Simulation summary

- V_Si + 4 H near the Si3N4/Si(001) interface, 3.8 Å on the silicon side of interface no. 1: HSE06 hybrid DFT (remark: one site in one model; a metastable level; this method missed its lab check) (+2/+1) charge transition level above the Si VBM 0.00 eV